Y6Si2BiTe3 (C2/m) by r2SCAN+rVV10 -> shear modulus 42.1 GPa, E-modulus 104 GPa, Poisson's ratio 0.23, ρ 5.79 g/cm3, bulk modulus B 65.1 GPa, elastic anisotropy (universal index) 0.71
Cs₂BaOsO₆ (No. 225) by r²SCAN -> shear modulus 32.0 GPa, E-modulus 83.2 GPa, Poisson's ratio 0.30, ρ 6.26 g/cm3, bulk modulus B 70.1 GPa, elastic anisotropy (universal index) 0.66
PbSe3 (Pnma) by r2SCAN+rVV10 -> shear modulus 9.0 GPa, E-modulus 24.2 GPa, Poisson's ratio 0.35, ρ 6.48 g/cm3, bulk modulus B 21.4 GPa, elastic anisotropy (universal index) 4.2
LaYCo₂Ge₄ (No. 38) by r²SCAN -> shear modulus 49.9 GPa, E-modulus 129 GPa, Poisson's ratio 0.29, ρ 7.16 g/cm3, bulk modulus B 102 GPa, elastic anisotropy (universal index) 0.14